First-principles data

| Crystal | Space group | Case | measured | Functional | Remark | Result |
|---|---|---|---|---|---|---|
| HfSnO4 | P21/m | (010) surface, 6.9 Å film | - | PBE0@PBE | - | calculated smallest direct gap 5.338 eV |
| Rh | Fm-3m | (311) surface, 6.8 Å film | - | BLYP | - | surface energy 1.84 J/m2 |
| Rb3KSe2Br12 | P-4m2 | - | - | DFT (PBE) | doubtful | hole mass (harmonic mean over directions) 1.237 m_e |
| Sb4Se3Te3 | - | substitutional phosphorus on the tellurium site (site 3 of 3) in a sheet, on 1 of 6 sublattice sites | - | DFT (r2SCAN) | - | lattice constant a 4.096 Å; lattice constant b 7.093 Å; height between the outermost atoms 7.301 Å; mean distance from the doped site to its 3 nearest neighbours 2.624 Å; change in area per atom -3.254 % |
| CdHg2Zn3Se6 | Cm | (010) surface, 6.3 Å film | - | HSE06@PBE | - | calculated band gap 2.06 eV |
| SeS2 | C2 | - | - | revPBE+D3(BJ) | doubtful: it includes the strain energy of another functional's geometry | energy of mixing from Se and S in the P3121 structure 21.55 meV/atom |
| RuNiGe2 | P4/mmm | - | - | DFT (PBE) | - | density of states within about 0.2 eV of the Fermi level 0.558 states/eV per atom |
| beta-Si3N4 | P63/m | B substituting for Si, 1 in 12 | - | MACE-MPA-0 (machine-learned potential) | - | substitution energy 2.25 eV |
| CuInSe2 | Pmn2_1 | - | CuInSe2 (I-42d): formation enthalpy -200 kJ/mol | PET-MAD-S 1.6 (machine-learned potential) | - | formation energy -0.50 eV/atom |
| (100) ZnSiO3 surface | C2/m | slab thickness = 17.8 Å | - | AM05 | - | electron affinity 4.87 eV |
| Y2ScAl5N8 | P1 | - | - | DFT (PBEsol) | - | mean electron effective mass 0.39 m_e |
| ScTaAl2Si2 | C2 | - | - | DFT (PBE) | - | lattice constant a 5.073 Å; lattice constant b 8.590 Å; lattice constant c 5.173 Å; density 5.610 g/cm³; mean distance to the nearest neighbour 2.696 Å; mean distance from Al to its 10 nearest neighbours 2.824 Å |
| (010) C54 TiSi2 surface | Fddd | slab thickness = 12.3 Å | TiSi2 (Fddd): work function 3.95 eV | DFT (PBEsol) | - | work function 4.64 eV |
| Ru3Co2NiAl6 | P-3m1 | - | - | SevenNet-0 (machine-learned potential) | - | bulk modulus 197 GPa |
| O3-NaCoO2 | R-3m | - | - | DFT (r2SCAN) | doubtful: it includes the strain energy of another functional's geometry | formation energy -1.59 eV/atom |
| γ-GaSe | R3m | neutral gallium monovacancy (site 1 of 2), biaxially strained by -1% in the (0001) plane, supercell of 28 atoms, gallium-rich | - | PET-OMat-S+D3(BJ) (machine-learned potential) | - | formation energy 2.17 eV |
| MgIn | R-3m | - | - | PET-MAD-S 1.6 (machine-learned potential) | - | bulk modulus 44 GPa |
| (11-20) TiTaSi2 surface | P-6m2 | slab thickness = 5.8 Å | - | DFT (PBE) | - | work function 3.01 eV |
| (111) K2PtCl6-type Rb2WCl6 surface | - | slab thickness = 5.7 Å | - | DFT (PBE) | doubtful: it includes the strain energy of another functional's geometry | surface energy 0.10 J/m2 |
| CaHfO2Te | I4mm | (100) surface, 3.8 Å film | - | DFT (PBE) | - | electron affinity 2.69 eV |
| (110) Heusler AuAgZn2 surface | - | slab thickness = 8.8 Å | - | WC | doubtful: it includes the strain energy of another functional's geometry | surface energy 0.96 J/m2 |
| As2Se3 | R-3m | 2D slab, N = 3 layers | - | PBE+D3(BJ) | - | electron affinity 4.67 eV |
| W2MoCrN4 | Cm | neutral tungsten monovacancy (site 2 of 2), 24-atom simulation cell | - | RPBE | doubtful | density of states within about 0.4 eV of the Fermi level 0.421 states/eV per atom; spin polarisation near the Fermi level 8.41 %; net spin moment of the cell 2.824 μB; largest spin moment on one atom 1.762 μB |
| Pb4Hf2TiSnO12 | I4mm | - | - | DFT (PBEsol) | - | formation energy -2.26 eV/atom |